DFT results

* gaseous NiCl2(AsH3), name: (arsine)dichloronickel: binary-encounter-Bethe (BEB) theory on Hartree-Fock orbitals with an ωB97M-V threshold (remark: not checked against measurements; its ionization threshold is unsure; Hartree-Fock's electronic state may differ from DFT's) Maxwell-averaged electron ionisation rate coefficient ⟨σv⟩ at T_e = 2 eV 2.7e-16 m³/s, Maxwell-averaged electron ionisation rate coefficient ⟨σv⟩ at T_e = 3 eV 2.5e-15 m³/s, Maxwell-averaged electron ionisation rate coefficient ⟨σv⟩ at T_e = 5 eV 1.8e-14 m³/s, Maxwell-averaged electron ionisation rate coefficient ⟨σv⟩ at T_e = 10 eV 9.5e-14 m³/s
* gaseous SnMe3(OH), name: hydroxotrimethyltin: binary-encounter-Bethe (BEB) theory on Hartree-Fock orbitals with an ωB97M-V threshold (remark: not checked against measurements) Maxwell-averaged electron ionisation rate coefficient ⟨σv⟩ at T_e = 2 eV 2.8e-16 m³/s, Maxwell-averaged electron ionisation rate coefficient ⟨σv⟩ at T_e = 3 eV 2.5e-15 m³/s, Maxwell-averaged electron ionisation rate coefficient ⟨σv⟩ at T_e = 5 eV 1.7e-14 m³/s, Maxwell-averaged electron ionisation rate coefficient ⟨σv⟩ at T_e = 10 eV 9.5e-14 m³/s